DFT results

Mg2Cd2SSe3 (space group P3m1) by PBEsol (remark: doubtful) → average ε∞ 5.742, long-wavelength index of refraction (isotropic average) 2.396